Simulation summary

Task: estimate the WC result for Hf2Ti2N (Cmmm) (remark: doubtful: it includes the strain energy of another functional's geometry).
Answer: energy of mixing from Ti4N and Hf4N in the Cmmm structure -19.67 meV/atom